Computed values

Calculations on the Hf–C complex (Hf_Al–C_N) in 2H-AlN (defect charge +1, electron spin 1/2, point symmetry close to C_3v) with HSE06 yield a net spin magnetization summed over all Al sites of 0.03 electrons, a net spin magnetization summed over all C sites of 0.65 electrons, a net spin magnetization summed over all Hf sites of 0.13 electrons and a net spin magnetization summed over all N sites of 0.19 electrons.